Computed values

ordered Hg0.75Zn0.25Se (I-42m, No. 121) by HSE06 => calculated band-gap energy 0.39 eV
BiVO2F6 (Amm2, No. 38) by HSE06 => calculated band-gap energy 3.39 eV